Calculated properties

| Crystal | Symmetry | Case | Theory | Remark | Result |
|---|---|---|---|---|---|
| Co<sub>3</sub>Ta<sub>2</sub>Si | P6<sub>3</sub>/mmc | (10-10) surface plane, slab thickness = 8.3 Å | HISS | - | near-Fermi-level density of states (DOS, window half-width ≈ 0.2 eV) 0.527 states/eV per atom |
| In<sub>5</sub>Ag<sub>4</sub> | C2/m | (100) surface plane, slab thickness = 15.0 Å | PBEsol | doubtful | near-Fermi-level density of states (DOS, window half-width ≈ 0.2 eV) 0.359 states/eV per atom |
| InFeZr<sub>2</sub> | P4/mmm | - | rMS-RPBEl | - | near-Fermi-level density of states (DOS, window half-width ≈ 0.2 eV) 0.616 states/eV per atom; spin polarisation of the electronic states near the Fermi level 23.53 %; largest atomic spin magnetic moment 1.414 Bohr magnetons |
| Sc<sub>5</sub>Si<sub>2</sub>Te<sub>2</sub> | - | (001)-oriented film, ~11 Å thick, indexed on the ordered crystal's axes | LDA | - | near-Fermi-level density of states (DOS, window half-width ≈ 0.2 eV) 1.037 states/eV per atom |
| TaMn4Al3 | P4/mmm | (110) surface, 6.3 Å film | HSE06 | doubtful | near-Fermi-level density of states (DOS, window half-width ≈ 0.2 eV) 0.456 states/eV per atom; spin polarisation of the electronic states near the Fermi level -17.40 % |
| CoCu2Al2 | I4mm | (110) surface, 4.2 Å film | r2SCAN | - | near-Fermi-level density of states (DOS, window half-width ≈ 0.2 eV) 0.342 states/eV per atom; spin polarisation of the electronic states near the Fermi level -1.00 %; largest atomic spin magnetic moment 1.677 Bohr magnetons |
| CoNiZn2 | Fm-3m | (110) surface, 8.0 Å film | r2SCAN | - | near-Fermi-level density of states (DOS, window half-width ≈ 0.2 eV) 0.510 states/eV per atom; spin polarisation of the electronic states near the Fermi level -24.68 %; largest atomic spin magnetic moment 1.646 Bohr magnetons |
| TiPt2Al4 | R-3m | (11-20) surface, 10.7 Å film | HSE12s | - | near-Fermi-level density of states (DOS, window half-width ≈ 0.2 eV) 0.263 states/eV per atom; spin polarisation of the electronic states near the Fermi level -4.98 %; largest atomic spin magnetic moment 1.066 Bohr magnetons |
| AgCo<sub>3</sub> | P-6m2 | (11-20) surface plane, slab thickness = 7.7 Å | HSE06 | - | near-Fermi-level density of states (DOS, window half-width ≈ 0.2 eV) 0.235 states/eV per atom; spin polarisation of the electronic states near the Fermi level -6.96 %; largest atomic spin magnetic moment 2.193 Bohr magnetons |
| PdCoSi | P4/nmm | (100) surface plane, slab thickness = 7.0 Å | r2SCAN+rVV10 | - | near-Fermi-level density of states (DOS, window half-width ≈ 0.2 eV) 0.754 states/eV per atom |
| PdMoTi<sub>2</sub> | Fm-3m | (110) surface plane, slab thickness = 6.6 Å | PBEsol | - | near-Fermi-level density of states (DOS, window half-width ≈ 0.2 eV) 0.977 states/eV per atom |
| InRuMg<sub>2</sub> | P6<sub>3</sub>/mmc | (0001) surface plane, slab thickness = 8.3 Å | rev-vdW-DF2 | - | near-Fermi-level density of states (DOS, window half-width ≈ 0.2 eV) 0.606 states/eV per atom |